Calculated properties

compound & space group & theory & remark & result \\
\hline
La$_2$TiO$_5$ (100)/Ba$_2$NF (10-14) interface & - & r2SCAN+rVV10 & - & interface separation energy 1.36 J/m2; shortest interatomic distance across the interface 2.31 Å; interface dipole 1.16 eV \\
ScOBr/WS$_2$ bilayer & - & r2SCAN+rVV10 with HSE06 band edges & - & conduction band offset E$_c$(ScOBr) − E$_c$(WS$_2$) 0.532 eV \\
TiSi$_2$ (010) (Cmcm)/Ru (0001) interface, coincidence cell 4 & - & r2SCAN+rVV10 & - & interface separation energy 4.88 J/m2; shortest interatomic distance across the interface 2.32 Å; junction contact potential 0.108 eV \\
PbS (110)/Ag$_2$SO$_4$ (011) interface, coincidence cell 2 & - & r2SCAN+rVV10 & - & interface separation energy 1.15 J/m2; shortest interatomic distance across the interface 2.52 Å; interface dipole -0.943 eV \\
Pbam PbZrO3(001) on P4/nmm ThOSe(001) & - & r2SCAN+rVV10 with HSE06 band edges & - & valence band offset E$_v$(PbZrO$_3$) − E$_v$(ThOSe) -0.995 eV; conduction band offset E$_c$(PbZrO$_3$) − E$_c$(ThOSe) 1.23 eV \\
Pm-3m PdCu3(100) on R-3c Al2O3(11-23) & - & r2SCAN+rVV10 with HSE06 band edges & this method failed a lab check: a barrier's change between two metals on one substrate & Schottky barrier height for electrons 4.69 eV; Schottky barrier height for holes 3.50 eV \\
Sr$_3$GeO (100)/InAs (110) interface & - & r2SCAN+rVV10 & - & interface separation energy 1.28 J/m2; shortest interatomic distance across the interface 2.57 Å; interface dipole -2.64 eV \\
Li$_4$Ta$_3$NbO$_{12}$ & R3 & DFT (r2SCAN) & - & calculated density 6.75 g/cm³; energy relative to the most stable decomposition products 1 meV atom⁻¹; atomization energy per atom 6.44 eV per atom \\